- orthorhombic Pd3Mo(001) surface (Pmmn): r2SCAN work function 4.89 eV
- tetragonal Tl8Au(301) surface (I4/mmm): PBEsol work function 3.70 eV
- rhombohedral Ga2Rb3As2(10-14) surface (R-3m): r²SCAN+rVV10 work function 2.97 eV
- tetragonal SnInPd2Ba(201) surface (P4/nmm): r2SCAN work function 3.28 eV
- NiAs-type ScTe(10-12) surface: PBEsol work function 3.32 eV
- Hf2O (Pnnm), (111) surface: r2SCAN work function 3.77 eV
- orthorhombic ScGeSe3(010) surface (Cmc2_1): r²SCAN+rVV10 work function 5.76 eV
- orthorhombic Zn2MoHf3(132) surface (Cmmm): r2SCAN work function 4.27 eV